compound	case	method	remark	quadrupole coupling C_Q of ¹¹⁵In [MHz]	field-gradient asymmetry η
a-InGaZnO₄ (cooling rate 270 K/ps)	In atom (bonded to 6 O; 2.92 Å from the defect) at interstitial H (charge +1; as a hydroxyl; nearest metals Zn at 2.6 Å, Zn at 2.6 Å, Zn at 2.7 Å, In at 2.9 Å and Ga at 3.1 Å)	DFT (r2SCAN)	such values missed their lab check, which had only other elements; a learned potential made the glass	310	0.42